SrCuZn2 (R-3m) by r2SCAN → ΔEf -0.2 eV/atom
Na2MgScF7 (Imma) by r2SCAN → m*_DOS (electrons) 1.8 m_0, effective density of states in the conduction band at 300 K 6.2e+19 per cm³, energy difference between the first and second conduction bands 0.15 eV, mh* 16 m_0, mdh* 14 m_0, valence-band effective DOS at 300 K 1.4e+21 per cm³
NiPdCuSn (I-4m2) by r2SCAN → spectral extent of optical hyperbolicity 0.00 eV, mean interband ε″ (800–2500 nm) 17
AcGaO3 (Pm-3m) by HSE06 → calculated direct gap Eg^dir 5.04 eV, calculated Eg (with SOC) 4.88 eV, calculated direct gap Eg,dir with spin-orbit coupling included 4.88 eV